Simulation summary

With harmonic transition-state theory on rev-vdW-DF2, we obtain for the elementary step cyclo[C(CCH$_{2}$)CHCHCHCH]* ⟶ cyclo[C(CCH$_{2}$)CCHCHCH]* + H* on the Ru/Si-terminated (110) facet of RuSi in the CsCl structure (remark: this method missed its lab check on barriers; the barrier may be too low, as DFT didn't follow the whole path) a log10(k$_{1}$/s⁻¹), forward step, T = 200 °C of 5.1, a log10(k$_{1}$/s⁻¹), forward step, T = 300 °C of 6.7, a log10(k$_{1}$/s⁻¹), forward step, T = 400 °C of 7.8, a lg(k$_{rev}$/s⁻¹) at 300 °C, site-normalised, unit coverages of 4.3 and a log10 of the reactive uptake coefficient per gas-surface collision at T = 300 °C of 0.0.